DFT results

the reactant complex of the gas-phase abstraction Ru(PhEt)(chd) + CH3 → Ru(cyclo[C(CH2CH2)CHCHCHCHCH])(chd) + CH4, doublet; PhEt: ethylbenzene, chd: 1,3-cyclohexadiene; ωB97X-D3(BJ); r_C–H (bond cleaved in the reaction): 1.10 Å; bond order (Mayer) of the C–H bond broken on going from reactants to products: 0.97; C-H internuclear distance for the bond formed in going from reactants to products: 4.75 Å; Mayer bond order for the carbon–hydrogen bond established in the course of the reaction: 0.00
the transition state of the gas-phase abstraction Ti(N(CH3)2)4 + H → Ti(CH3NCH2)(N(CH3)2)3 + H2, doublet path; ωB97X-D3(BJ); length of the breaking C–H bond: 1.25 Å; bond order (Mayer) of the C–H bond undergoing cleavage: 0.64; H···H distance (forming bond): 1.09 Å; Mayer bond order for the newly forming hydrogen–hydrogen bond: 0.31
transition state of the gas-phase abstraction Ir(MeCp)(cod) + CH3 → Ir(cyclo[CH2CH2CHCHCH2CHCHCH])(MeCp) + CH4, doublet path; cod: 1,5-cyclooctadiene; ωB97X-D3(BJ); length of the breaking C–H bond: 1.28 Å; bond order (Mayer) of the C–H bond undergoing cleavage: 0.55; forming C–H bond length: 1.44 Å; forming-bond C-H Mayer BO: 0.49
gas-phase abstraction Ni(dmap)2 + OH → Ni(CH3N(CH3)CH2CH(CH2)O)(dmap) + H2O, dmap: 1-dimethylamino-2-propoxide; ωB97X-D3(BJ); C–H bond distance (reacting bond, first reactant): 1.10 Å; MBO of the reacting C–H bond in reactant 1: 0.96; q(Ni) (Hirshfeld, reactant 1): 0.17 e; q_Hirshfeld(C) at the reaction site in the first reactant: -0.13 e
gas-phase abstraction Pt(MeCp)(CH3)3 + NH2 → Pt(cyclo[C(CH2)CHCHCHCH])(CH3)3 + NH3; ωB97X-D3(BJ); C–H bond distance (reacting bond, first reactant): 1.10 Å; MBO of the reacting C–H bond in reactant 1: 0.95; q(Pt) (Hirshfeld, reactant 1): 0.49 e; q_Hirshfeld(C) at the reaction site in the first reactant: -0.11 e
the transition state of the gas-phase abstraction In(CH3)3 + H → In(CH2)(CH3)2 + H2, doublet path; ωB97X-D3(BJ); length of the breaking C–H bond: 1.36 Å; bond order (Mayer) of the C–H bond undergoing cleavage: 0.46; H···H distance (forming bond): 0.95 Å; Mayer bond order for the newly forming hydrogen–hydrogen bond: 0.49
the reactant complex of the gas-phase abstraction Ru(EtCp)2 + CH3 → Ru(cyclo[C(CHCH3)CHCHCHCH])(EtCp) + CH4, doublet; ωB97X-D3(BJ); r_C–H (bond cleaved in the reaction): 1.10 Å; bond order (Mayer) of the C–H bond broken on going from reactants to products: 0.93; C-H internuclear distance for the bond formed in going from reactants to products: 2.85 Å; Mayer bond order for the carbon–hydrogen bond established in the course of the reaction: 0.02
the gas-phase abstraction In(CH3)3 + H → In(CH2)(CH3)2 + H2; ωB97X-D3(BJ); C–H bond distance (reacting bond, first reactant): 1.10 Å; MBO of the reacting C–H bond in reactant 1: 0.95; q(In) (Hirshfeld, reactant 1): 0.60 e; q_Hirshfeld(C) at the reaction site in the first reactant: -0.31 e
bimolecular gas-phase abstraction step CH3 + Al(C2H5)3 → CH4 + Al(CH3CH)(C2H5)2; ωB97X-D3(BJ); C–H bond distance (reacting bond, first reactant): 1.11 Å; MBO of the reacting C–H bond in reactant 1: 0.90; q(Al) (Hirshfeld, reactant 1): 0.57 e; q_Hirshfeld(C) at the reaction site in the first reactant: -0.26 e
transition state of the gas-phase abstraction Ru(dmbd)(CO)3 + OH → Ru(CH3C(CH2)C(CH2)CH2)(CO)3 + H2O, doublet path; dmbd: 2,3-dimethylbutadiene; ωB97X-D3(BJ); length of the breaking C–H bond: 1.19 Å; bond order (Mayer) of the C–H bond undergoing cleavage: 0.73; forming O–H bond length: 1.38 Å; forming-bond O-H Mayer BO: 0.32
the transition state of the gas-phase abstraction SiH3N(CH3)2 + H → SiH3N(CH2)(CH3) + H2, doublet path; ωB97X-D3(BJ); length of the breaking C–H bond: 1.29 Å; bond order (Mayer) of the C–H bond undergoing cleavage: 0.58; H···H distance (forming bond): 1.03 Å; Mayer bond order for the newly forming hydrogen–hydrogen bond: 0.40
transition state of the gas-phase abstraction Pt(CH3)2(cod) + H → Pt(CH2)(CH3)(cod) + H2, doublet path; cod: 1,5-cyclooctadiene; ωB97X-D3(BJ); length of the breaking C–H bond: 1.33 Å; bond order (Mayer) of the C–H bond undergoing cleavage: 0.51; H···H distance (forming bond): 0.97 Å; Mayer bond order for the newly forming hydrogen–hydrogen bond: 0.43
reactant complex of the gas-phase abstraction Ru(dmbd)(CO)3 + CH3 → Ru(CH3C(CH2)C(CH2)CH2)(CO)3 + CH4, doublet; dmbd: 2,3-dimethylbutadiene; ωB97X-D3(BJ); r_C–H (bond cleaved in the reaction): 1.10 Å; bond order (Mayer) of the C–H bond broken on going from reactants to products: 0.95; C-H internuclear distance for the bond formed in going from reactants to products: 2.84 Å; Mayer bond order for the carbon–hydrogen bond established in the course of the reaction: 0.00
gas-phase abstraction Ir(MeCp)(chd) + OH → Ir(cyclo[C(CH2)CHCHCHCH])(chd) + H2O, chd: 1,3-cyclohexadiene; ωB97X-D3(BJ); C–H bond distance (reacting bond, first reactant): 1.10 Å; MBO of the reacting C–H bond in reactant 1: 0.96; q(Ir) (Hirshfeld, reactant 1): 0.15 e; q_Hirshfeld(C) at the reaction site in the first reactant: -0.11 e
gas-phase Zn(CH3)2 + CH3 → Zn(CH2)(CH3) + CH4 abstraction transition state, doublet path; ωB97X-D3(BJ); length of the breaking C–H bond: 1.31 Å; bond order (Mayer) of the C–H bond undergoing cleavage: 0.56; forming C–H bond length: 1.39 Å; forming-bond C-H Mayer BO: 0.49
the transition state of the gas-phase abstraction Ru(acac)2(CO)2 + H → Ru(CH3C(O)CHC(CH2)O)(acac)(CO)2 + H2, doublet path; acac: acetylacetonate; ωB97X-D3(BJ); length of the breaking C–H bond: 1.32 Å; bond order (Mayer) of the C–H bond undergoing cleavage: 0.51; H···H distance (forming bond): 0.96 Å; Mayer bond order for the newly forming hydrogen–hydrogen bond: 0.49
gas-phase abstraction Ir(EtCp)(chd) + H → Ir(cyclo[C(CHCH3)CHCHCHCH])(chd) + H2, chd: 1,3-cyclohexadiene; ωB97X-D3(BJ); C–H bond distance (reacting bond, first reactant): 1.10 Å; MBO of the reacting C–H bond in reactant 1: 0.94; q(Ir) (Hirshfeld, reactant 1): 0.15 e; q_Hirshfeld(C) at the reaction site in the first reactant: -0.07 e
gas-phase abstraction Ir(EtCp)(cod) + CH3 → Ir(cyclo[C(CH2CH2)CHCHCHCH])(cod) + CH4, cod: 1,5-cyclooctadiene; ωB97X-D3(BJ); C–H bond distance (reacting bond, first reactant): 1.10 Å; MBO of the reacting C–H bond in reactant 1: 0.97; q(Ir) (Hirshfeld, reactant 1): 0.19 e; q_Hirshfeld(C) at the reaction site in the first reactant: -0.12 e
gaseous CHCl2I, name: dichloroiodomethane; ωB97X-D3(BJ); R_C–H: 1.083 Å; C–Cl distance (center to ligand): 1.755 Å; R_C–I: 2.122 Å; angle Cl-C-Cl: 111 deg; Cl-C-H bond angle: 108 deg; Cl-C-I bond angle: 111 deg
gaseous CHCl⁻, doublet, anion of: chloromethylene; ωB97X-D3(BJ); R_C–H: 1.119 Å; R_C–Cl: 1.891 Å; Cl-C-H bond angle: 97 deg
gas-phase oxidative addition Ir(EtCp) + CH4 → IrH(EtCp)(CH3); ωB97X-D3(BJ); C···H distance for the cleaved bond in the product: 2.48 Å; Mayer bond order of the broken C-H bond in the product: 0.03; product Ir-C bond length (bond formed by the reaction): 2.05 Å; Mayer bond index for the Ir-C bond formed in the product: 0.97; product Ir-H bond length (bond formed by the reaction): 1.61 Å; Mayer bond index for the Ir-H bond formed in the product: 0.95
gaseous HCN⁺, doublet, cation of: hydrogen cyanide; ωB97X-D3(BJ); R_C–H: 1.095 Å; R_C–N: 1.207 Å; H-C-N bond angle: 180 deg
the reactant complex of the gas-phase abstraction Pt(MeCp)(CH3)3 + H → Pt(MeCp)(CH2)(CH3)2 + H2, doublet; ωB97X-D3(BJ); r_C–H (bond cleaved in the reaction): 1.10 Å; bond order (Mayer) of the C–H bond broken on going from reactants to products: 0.96; interatomic distance for the H-H bond made in the reaction: 3.00 Å; H–H Mayer bond order (bond formed in the reaction): 0.00
transition state of the gas-phase abstraction Si(CH3)3(N(CH3)2) + CH3 → Si(CH3)3(N(CH2)(CH3)) + CH4, doublet path; ωB97X-D3(BJ); length of the breaking C–H bond: 1.27 Å; bond order (Mayer) of the C–H bond undergoing cleavage: 0.61; forming C–H bond length: 1.47 Å; forming-bond C-H Mayer BO: 0.43